DFT results

Formula; Space group; Functional; Result
GaRhTh; P6̄2m, No. 189; DFT (r2SCAN); "superconducting gap Δ 0.084 meV; λL 71 nm; superconducting coherence length 670 nm; Sommerfeld constant γ including the electron-phonon factor (1 + λ) 5.9 mJ/(K² mol of formula units); N_↑(EF) + N_↓(EF) 0.57 per eV per atom; plasma energy ħω_p 3.3 eV"
La4Ni2Rh; Fdd2; DFT (r2SCAN); "superconducting gap Δ 1.5 meV; spread in the pairing gap Δ 22 %; λL 140 nm; superconducting coherence length 13 nm; Sommerfeld constant γ including the electron-phonon factor (1 + λ) 38 mJ/(K² mol of formula units); N_↑(EF) + N_↓(EF) 0.97 per eV per atom"
Sc₆Te₂S; C2/m, No. 12; DFT (r2SCAN); "superconducting gap Δ 0.025 meV; λL 100 nm; superconducting coherence length 1500 nm; Sommerfeld constant γ including the electron-phonon factor (1 + λ) 20 mJ/(K² mol of formula units); N_↑(EF) + N_↓(EF) 0.70 per eV per atom; plasma energy ħω_p 2.3 eV"
PtScGe; Pnma, No. 62; PBEsol with spin–orbit coupling; "superconducting gap Δ 0.064 meV; λL 66 nm; superconducting coherence length 1100 nm; Sommerfeld constant γ including the electron-phonon factor (1 + λ) 3.8 mJ/(K² mol of formula units); N_↑(EF) + N_↓(EF) 0.38 per eV per atom; plasma energy ħω_p 3.6 eV"
PtBiTe; P2₁3, No. 198; DFT (r2SCAN); "superconducting gap Δ 0.051 meV; λL 62 nm; superconducting coherence length 1600 nm; Sommerfeld constant γ including the electron-phonon factor (1 + λ) 4.7 mJ/(K² mol of formula units); N_↑(EF) + N_↓(EF) 0.46 per eV per atom; plasma energy ħω_p 3.9 eV"
B19 PtMo; -; PBEsol with spin–orbit coupling; "superconducting gap Δ 0.21 meV; spread in the pairing gap Δ 51 %; λL 50 nm; superconducting coherence length 260 nm; Sommerfeld constant γ including the electron-phonon factor (1 + λ) 6.3 mJ/(K² mol of formula units); N_↑(EF) + N_↓(EF) 0.90 per eV per atom"
MoHfAs; P6̄2m, No. 189; DFT (r2SCAN); "superconducting gap Δ 0.017 meV; λL 95 nm; superconducting coherence length 2900 nm; Sommerfeld constant γ including the electron-phonon factor (1 + λ) 3.6 mJ/(K² mol of formula units); N_↑(EF) + N_↓(EF) 0.38 per eV per atom; plasma energy ħω_p 2.4 eV"
Cu2As; P4/nmm; DFT (r2SCAN); "superconducting gap Δ 0.047 meV; λL 37 nm; superconducting coherence length 2600 nm; Sommerfeld constant γ including the electron-phonon factor (1 + λ) 3.2 mJ/(K² mol of formula units); N_↑(EF) + N_↓(EF) 0.32 per eV per atom; plasma energy ħω_p 6.3 eV"